Computed values

At the rev-vdW-DF2 level, the reaction Rh(CH2CHCHCH2)(Cp)* → Rh(cyclo[CCHCHCHCH])(CH2CHCHCH2)* + H* on Rh(211) precovered with 1.7 (Cp) per nm² (1.78 nm² cell) (remark: the layer rearranges into a higher form than its reference, and a lower one may exist; the search may have missed a lower arrangement of the layer) shows a d(C–H) at the transition state for the bond being cleaved of 1.62 Å, a magnitude of the imaginary frequency at the transition state in the rigid-slab approximation of 822 cm⁻¹, a net Bader charge on the adsorbate in the activated complex of -0.49 e and a change in forward activation energy on including zero-point energy of -0.16 eV.